crystal & case & functional & remark & result \\
\hline
gas-phase dissociative electron attachment e⁻ + TiF4(NCMe) → TiF3(NCMe)⁻ (rearranged) + F & NCMe: acetonitrile & CCSD(T)//ωB97X-D3(BJ) & not checked against measurements; some of this molecule's thresholds have a large triples correction & minimum energy thermochemically required for the reaction at 0 K 3.35 eV \\
amorphous indium zinc oxide with an atomic In:Zn ratio of 5:1 & O atom (bonded to 3 In; 2.88 Å from the defect) at interstitial H (charge -1; as a hydroxyl; nearest metals In at 2.7 Å, In at 2.7 Å, In at 2.9 Å, In at 3.3 Å and In at 3.3 Å) & r2SCAN & such values missed their lab check; a learned potential made the glass; metals trap two of the electrons, and in HSE06 such forms are almost never as stable as charge +1; includes a lasting rearrangement of the glass & ¹⁷O quadrupole coupling constant (C_Q) 3.43 MHz; electric field gradient asymmetry parameter 0.02 \\